According to PBE, a sheet of Zr3PtSeS7 (remark: doubtful: the cell and its end members may not have kept one structure) has a mixing energy relative to isostructural Pt4SeS7 and Zr4SeS7 sheets of 71.48 meV atom⁻¹.